Computed values

According to r²SCAN, B on Si's site next to interstitial Si in diamond cubic Si [Fd-3m] (in its lowest form at each charge) has a ΔV_rel (q = +1, E_F = E_V) of -3.6 Å^3, a relaxation volume in charge state +1 with the Fermi level at the conduction band minimum of -6.4 Å^3, a ∂E^f/∂ε_biax, (001) plane, tensile ε > 0, q = +1, E_F = VBM of 27 meV/%, a strain derivative of the defect formation energy for uniaxial stress along [110] (tensile strain positive), charge state +1, E_F at the VBM, minimum over defect orientations of 4 meV/% and a maximum strain derivative of the defect formation energy over orientations, uniaxial tension along [110], charge state +1, Fermi level at the VBM of 22 meV/%.

At the rev-vdW-DF2 level, the reaction RhCl(PF₃)₂(a) → Rh(PF₃)₂(a) + Cl(a) on RhSi(011) in the MnP structure with Si termination (axes b < a < c) (remark: the barrier may be too low, as DFT didn't follow the whole path; it probably has a faster way to split) shows a Rh–Cl distance in the transition state, breaking bond of 3.89 Å, a TS imaginary mode frequency with a frozen slab (absolute value) of 26 1/cm, a q_Bader(ads) at the TS of -0.96 e and a ΔZPE‡ (forward) of -0.01 eV.

According to r²SCAN, a complex of an aluminum-for-gallium substitution and a gallium-site vacancy in IGZO (InGaZnO₄) [P2/m] (Ga and Zn ordered in rows, charge -3, atom: Al with 5 O at 1.73 to 2.14 Å, part of the defect) has an Al Bader charge q (ground state) of 2.49 e.

At the ωB97X-D3(BJ) level, gaseous RuOCl2⁻ (doublet, anion of: dichlorooxoruthenium) shows a Ru–O separation of 1.640 Å, a centre-to-ligand Ru–Cl distance of 2.290 Å, a Cl–Ru–Cl angle of 117 °, a minimum Cl-Ru-O angle of 121 ° and a widest Cl–Ru–O angle of 122 °.

According to r²SCAN on r²SCAN+rVV10 geometries, a free-standing (101) slab of polar orthorhombic (Pca21) Hf₀.₅Zr₀.₅O₂ with 8 cation layers (P along c, Hf and Zr ordered on alternate planes, 1 NH substituted for as many O per 37 Å² on each face) (remark: not checked against measurements) has a bulk energy difference ΔE, parent phase minus monoclinic (P21/c) phase of 54.6 meV per cation.

At the DD-PBE0 on HSE06 geometries level, a complex of a silicon-site vacancy and interstitial hydrogen in sinoite (disilicon dinitride oxide) (charge -2, spin 1/2, about C1 symmetry, nucleus: Si with 3 N at 1.63 to 1.77 Å and 1 O at 1.67 Å, 4.58 Å from the atom with the most spin) (remark: the isotropic part lacks core polarization) shows a ²⁹Si Fermi contact term of -6.14 MHz and an A_dip(²⁹Si) (A∥ = A_iso + 2A_dip) of -0.74 MHz.

At the optB88-vdW//r²SCAN+rVV10 level, the reaction Ru(tmm)(CO)3 → Ru(tmm)(CO)2* + CO* (Ru(tmm)(CO)3 = tricarbonyl(trimethylenemethane)ruthenium) at a full inhibitor layer of aniline (bound by aniline → C6H6N* + ½ H2; 5.4 per nm²) on clean (111) facet of Cu (in-plane cell area 1.48 nm²) (remark: not checked against measurements; a higher saddle may lie on the way; a surface atom is drawn up, over an unknown barrier; an unconfirmed saddle) shows an E_TS − E(separated reactants) of 1.57 eV, a barrier height measured from the adsorbed state of 2.04 eV and a ΔE‡ shift of the TS level by the inhibitor (inhibited − uninhibited, best site on each) of 1.61 eV.

At the ωB97X-D3(BJ) level, the gas-phase oxidative-addition pathway from Mo(C₆H₆)(CO)₂ + SiH₄ to MoH(C₆H₆)(SiH₃)(CO)₂ shows a Mo Hirshfeld charge (first reactant) of 0.32 e, a d(Si–H) of the reacting bond in the second reactant of 1.48 Å, a Si–H Mayer bond order in the second reactant (reacting bond) of 0.96 and a charge on the silicon centre in the second reactant by Hirshfeld partitioning of 0.29 e.

At the LAK level, TiCr₂ [Fd3̄m] (remark: not checked against measurements) shows a combined area of the spin-up and spin-down Fermi surfaces of 21.8 Å⁻², a v_F (Fermi-surface average) of 4.90 ×10⁵ m/s and a density of states at the Fermi level of 0.399 states/(eV atom).

According to rev-vdW-DF2//PBE0-D3(BJ), the gas-phase reaction Al(CH3CH(CH2)CH3)Br2 → Al(CH3)Br2 + CH3CHCH2 (remark: the same calculation in ωB97M-V missed its lab check on main-group barriers) has a transition-state enthalpy relative to reactants at 298 K, one step of 134.1 kJ mol⁻¹.

According to HSE06-D3(BJ)//r²SCAN+rVV10, the reaction Hf(CH3)* + F* + Al(CH3)3(g) → Hf(CH3)2* + AlF(CH3)2(g) at a top Hf atom (originally bonded to 6 F) on amorphous HfOF₂ model (1.39 nm² slab cell) (remark: not checked against measurements; one site of one small amorphous model) has an energy change on ligand uptake of 0.46 eV.

At the HSE06 on r²SCAN geometries level, indium phosphide (InP) [F4̄3m] (uniaxial tension along [111] superimposed on a constant hydrostatic pressure of 8 GPa, other stress components relaxed, stress and strain relative to the hydrostatic state) (remark: on a coarse k-mesh that may miss the band edges) shows an E_g at σ_max(r2SCAN) of 0.00 eV.

At the LAK on r²SCAN geometries level, an In atom (neighbours O at 2.07, 2.14, 2.19, 2.23, 2.25 and 2.51 Å; nearest metal Ga at 2.98 Å; 4.07 Å from the defect) at an O vacancy (charge +1; the missing O was bonded to 1 In and 2 Ga; nearest metals Ga at 1.7 Å, Ga at 2.0 Å, In at 2.3 Å, In at 3.5 Å and In at 3.5 Å) in amorphous In-Ga oxide (In:Ga = 1:1) (remark: a learned potential made the glass; this form is never the stable one in HSE06) shows a s-projected atomic spin population (PAW sphere) of 0.004 electrons, a p spin population ρ_p inside the atom's PAW sphere of 0.002 electrons and an atomic d spin population ρ_d within the PAW radius of 0.001 electrons.

At the PBE0-D3(BJ)//ωB97X-D3(BJ) level, gaseous RhCp(PH3) (name: (cyclopentadienyl)(phosphine)rhodium) (remark: not checked against measurements; a ground state's spin is unsure) shows a vertical IE of 6.40 eV, an IE_ad of 6.11 eV, a vertical electron affinity of 0.54 eV and an adiabatic electron affinity of 0.88 eV.

According to r²SCAN with semicore states, an O atom (bonded to 2 In and 2 Zn at 1.97 to 2.19 Å) in amorphous InGaZnO_x (In/Ga/Zn molar ratio 2/1/2) (pristine structure from quench run 1) (remark: such values missed their lab check; a learned potential made the glass) has a ¹⁷O QCC (C_Q) of -2.09 MHz.

According to RPBE//rev-vdW-DF2, CH₂OH* → HCHO* + H* on Co(0001) (remark: not checked against measurements) has a ΔE_rxn (species adsorbed separately) of -0.37 eV.